r2SCAN meta-GGA run on In4AlP3As2 (space group Imm2) finished: volume = 25.5 Å³/atom
PET-MAD-S 1.6+D3(BJ) (machine-learned potential) run on Hf₄TiS₅Se₅ (space group No. 156), biaxially strained by -1% in the (0001) plane finished: volume = 22.8 Å³/atom
TASK run on NaFeAlH₆ (space group No. 149), (0001)-plane biaxial strain: +1.5%, cell clamped out of plane finished: calculated smallest direct gap = 1.907 eV
MACE-MPA-0 (machine-learned potential) run on Pb₅CdSe₃Te₃ (space group No. 156) finished: shear modulus (Hill average) = 13.34 GPa, Young's modulus (Hill average) = 36.25 GPa, elastic constant C11 = 55.18 GPa, elastic constant C12 = 38.90 GPa, elastic constant C13 = 33.60 GPa, elastic constant C33 = 62.41 GPa
GGA-PBEsol run on Pt2SnGeSe2 (space group P21), -4.5% biaxial strain in the (001) plane finished: energy relative to the unstrained cell = 73.03 meV/atom, mean in-plane stress, positive in tension = -13.96 GPa
TASK run on nitrogen (N) (space group No. 71) finished: mean electron effective mass = 2.43 m_e
r2SCAN meta-GGA run on MgNiN (space group No. 123) (remark: without LO-TO splitting) finished: highest zone-center phonon frequency = 874 cm-1
PET-OMat-S (machine-learned potential) run on La₄Pt₃Zn (space group No. 25) finished: lowest optical phonon at the zone centre (negative if imaginary) = 31.19 cm⁻¹
GAM run on Zr₄W (space group No. 87) finished: calculated band gap = 0.00 eV
HSE06+BSE run on Al4ZrHfO10 (space group Amm2) finished: binding energy of the lowest direct exciton = 1.256 eV, energy of the lowest bright exciton = 5.486 eV, refractive index at 589 nm with excitons = 1.928
WC run on Zr₃CrIn₂C₂ (space group No. 156) (remark: doubtful: it includes the strain energy of another functional's geometry) finished: formation energy = -0.57 eV/atom
GGA-PBEsol run on ScZn₂SbO₆ (space group No. 146) finished: calculated smallest direct gap = 2.527 eV
HISS run on full-Heusler MnCo₂Ge, biaxially strained by -2% in the (111) plane finished: density of states within about 0.2 eV of the Fermi level = 0.446 states/eV per atom, spin polarisation near the Fermi level = -54.52 %, largest spin moment on one atom = 4.103 μB; vs lab value: unstrained MnCo2Ge (L21, Fm-3m): ordered moment = 3.6 μB (for Mn)
MS-PBEl run on Nb2MoO8 (space group Cmm2), at 5 GPa finished: hole mass (harmonic mean over directions) = 2.269 m_e
HSE06 hybrid DFT run on Ga₂Al₅N₄Bi₃ (space group No. 160) finished: calculated band gap = 0.00 eV
PET-OMat-S (machine-learned potential) run on rock-salt SnTe (space group Fm-3m), +1.5% uniaxial strain along [111], other dimensions held finished: energy relative to the unstrained cell = 1.219 meV/atom, uniaxial stress, positive in tension = 0.777 GPa
HSE06 hybrid DFT run on BaNb₅O₈ (space group No. 83) finished: density of states within about 0.4 eV of the Fermi level = 0.124 states/eV per atom
GGA-PBEsol run on Ta₇W (space group No. 166) finished: density of states within about 0.2 eV of the Fermi level = 1.131 states/eV per atom
PET-OMAD-S (machine-learned potential) run on Ti3Cu4SiGe (space group P-62m) finished: transverse speed of sound in a polycrystal = 3.235 km/s, elastic Debye temperature = 450.8 K
r2SCAN meta-GGA run on ordered Mg₀.₅Zn₀.₅O (space group No. 12) finished: hole mass (harmonic mean over directions) = 1.066 m_e
r2SCAN+D3(BJ) run on indium monotelluride (InTe), nanosheet, using the InSe cell parameters finished: ionization energy = 5.15 eV
r2SCAN+D3(BJ) run on Ag₂HfCl₆ (space group No. 148) finished: mean electron effective mass = 1.39 m_e
v2-sregTM run on IrCo₂Cu₂Al (space group No. 44), P = 3 GPa finished: density of states within about 0.2 eV of the Fermi level = 0.798 states/eV per atom, spin polarisation near the Fermi level = -34.91 %, largest spin moment on one atom = 1.487 μB
r2SCAN+SOC run on UCoGa₅ (space group No. 123) finished: density of states within about 0.2 eV of the Fermi level = 0.663 states/eV per atom